First-principles data

compound; space group; case; functional; remark; result
Sc2ZrO; P63/mmc, #194; -; r²SCAN+D3(BJ); -; formation energy from the elements -1.63 eV per atom
β-molybdenum diboride; -; -; r²SCAN; -; mean density of states in a window of roughly ±0.4 eV centred on EF 0.284 states/eV per atom
TiIrSi; Pnma, #62; -; HSEsol; -; mean density of states in a window of roughly ±0.4 eV centred on EF 0.488 states/eV per atom
V2MnBr6; C2/m, #12; freestanding sheet, 2 ML; HSE12; not the ground state; ionisation energy 6.86 eV
ScNbCo2Sb2; Pmn21, #31; Sc_Nb^{×}, 24-atom simulation cell; MS0; doubtful: the moment doesn't fit the electron count, so bands are partly filled on this k-mesh; "total spin magnetic moment of the cell 1.099 μ_B; maximum site-projected spin moment 0.242 μ_B"
Sr3Pt8Zn; Cm, #8; V_Pt^{×} (site 2 of 4), 36 atoms per supercell, pure elements as reference; PET-OMat-S (machine-learned potential); -; E_f 1.90 eV
ZrTiFe2H2; C2/m, #12; -; PBEsol; -; formation energy from the elements -0.34 eV per atom
Ca3Mg3Pd5AuGa6; C2/m, #12; near configuration; r²SCAN; -; mean density of states in a window of roughly ±0.4 eV centred on EF 0.381 states/eV per atom
Ir7Rh3; P-1, #2; Fe_Rh (next to 12 Ir), 1-in-9 replacement; EV93; -; "mean density of states in a window of roughly ±0.4 eV centred on EF 1.099 states/eV per atom; spin polarization around the Fermi energy 2.85 %; total spin magnetic moment of the cell 2.52 μ_B; maximum site-projected spin moment 2.742 μ_B"
Tl3FeCl5; Fmmm, #69; V_Tl^{×} (14-fold site), 36-atom simulation cell; r²SCAN; -; "total spin magnetic moment of the cell 17 μ_B; maximum site-projected spin moment 3.594 μ_B"
Sb3Te2S; P-3m1; P substituting for Sb (site 2 of 3), 1 in 18; HSE06+D3(BJ); -; theoretical gap between the highest occupied and lowest unoccupied levels 0.074 eV
MoPd4; R-3m, #166; (10-11) facet, 9.5 Å slab; r²SCAN+D3(BJ)-ATM; -; surface formation energy 2.20 J m⁻²